Calculated properties

Formula, Space group, Functional, Net magnetic moment [μB/atom]
VReSi4, C2/m, r2SCAN meta-GGA, 0.00
Ta8C5, "P6_3mc, no. 186", r2SCAN meta-GGA, 0.00
SrPdO3, "Cmcm, no. 63", r2SCAN meta-GGA, 0.00
Ba2Zr2Al7Bi, P-3m1, DFT (PBEsol), 0.00
Ag2MgGeSe4, "I-4, no. 82", r²SCAN+rVV10, 0.00
BaRu2Si2, "Fddd, no. 70", r2SCAN meta-GGA, 0.00
LuYO3, "P6_3/mmc, no. 194", r²SCAN+rVV10, 0.00
ScHfZn4, "F-43m, no. 216", r2SCAN meta-GGA, 0.30